At the BEEF-vdW level, In substituting for Sn (site 1 of 2) in Ta2Sn3Se10 (P-1) (1 in 6) (remark: doubtful: it includes the strain energy of another functional's geometry) shows a substitution energy of 0.09 eV. According to LDA, Sc3Au2Cu (P-3m1) (remark: doubtful: it includes the strain energy of another functional's geometry) has a formation energy of -0.67 eV atom⁻¹. According to r²SCAN, the (1 0 0) facet of SrMgGe (Pnma) (15.5 Å thick film) has an electron work function of 4.24 eV. At the HSE12s level, Co2Ag2Cu (C2/m) shows a total magnetic moment per atom of 0.87 μB/atom. At the HSE06 level, RbAgCl3 (C2/c) shows a calculated E_g of 0.00 eV. According to HISS, the (0 0 1) facet of HfCoAl2 (Cmcm) (16.5 Å thick film) has a density of states N(E) averaged over approximately E_F ± 0.2 eV of 0.240 states/eV per atom. According to AM05, Cd3AlGa2Bi3Te3 (Cm) has a calculated E_g of 0.00 eV. At the PBEsol level, Zn substituting for Sn in Y5Sn3 (P63/mcm) (1 in 12) shows a density of states N(E) averaged over approximately E_F ± 0.4 eV of 0.769 states/eV per atom. According to PBEsol, Mg2InRu3Co6C3 (C2/m) has a cell volume per atom of 11.5 Å³/atom. According to r²SCAN, Ti3Mn8Al (P3m1) has a density of states N(E) averaged over approximately E_F ± 0.4 eV of 1.056 states/eV per atom. According to HSE06, a (001) film of Au5Cu4 (about 7 Å thick, with Li for the outermost Au) has a calculated E_g of 0.00 eV. At the revM11 level, neutral antisite S on the Se sublattice (site 2 of 5) in ordered W0.6Mo0.4SSe (Cm) (30-atom host supercell) shows a calculated maximum bandgap in the neighbourhood of the Fermi energy of 5.582 eV and a calculated E_gap (HOMO-LUMO) of 5.582 eV. At the DD-r2SCANH level, SrAs2Se4 (P1) shows a calculated E_g of 1.75 eV. At the PBEsol+DMFT level, Cl substituting for O (4-fold site) in Na4MoN2O2 (P-1) (1 in 8) shows a largest long-lived d-shell local moment in the paramagnetic state of 0.793 μ_B and a highest instantaneous on-site magnetic moment of the d electrons of 1.741 μ_B. At the PBEsol level, the (110) surface of ZrTiPd2 (P4/mmm) (10.8 Å film) shows an electron work function of 3.92 eV. At the vdW-DF2 level, ScZn2 (P63/mmc) shows a cell volume per atom of 17.5 Å³/atom. According to PBEsol, LaMnSbO6 (P312) has a polycrystalline shear modulus in the Voigt-Reuss-Hill approximation of 57.38 GPa, a Young's modulus (Voigt–Reuss–Hill average) of 152.5 GPa, an elastic constant C11 of 261.5 GPa, an elastic constant C12 of 130.1 GPa, an elastic constant C13 of 100.5 GPa and an elastic constant C33 of 182.3 GPa. According to BEEF-vdW, neutral interstitial H in YSc2Zn (P4mm) (32-atom supercell, referenced to the pure elements) (remark: doubtful: it includes the strain energy of another functional's geometry) has a defect formation enthalpy ΔH_f of -0.92 eV. At the SevenNet-0 (machine-learned potential) level, Hf6C5O (C2/m) shows an incompressibility of 239 GPa. At the HSE06 level, Pb on the Nb site in NbRh (P4/mmm) (1 out of 16) shows a density of states N(E) averaged over approximately E_F ± 0.4 eV of 0.658 states/eV per atom. According to r²SCAN, the (10-10) facet of Ti2Sn (P63/mmc) (8.1 Å thick film) (remark: doubtful) has a density of states N(E) averaged over approximately E_F ± 0.2 eV of 1.080 states/eV per atom. According to AM05, Pb on the Al site in TiAuAl (I4mm) (1 out of 9) (remark: doubtful: it includes the strain energy of another functional's geometry) has a substitution energy of 1.79 eV. At the PBEsol level, a neutral Ga vacancy (site 5 of 5) in Ga5AlAs2Sb4 (Cm) (36-atom cell, from the pure elements) (remark: doubtful) shows a defect formation enthalpy ΔH_f of 1.69 eV. According to PBEsol, MnFeCo3PtNi2 (P2/m) (remark: doubtful: it relaxed to a cell whose proportions differ from the given one's by over 8%) has a formation energy of -0.04 eV atom⁻¹.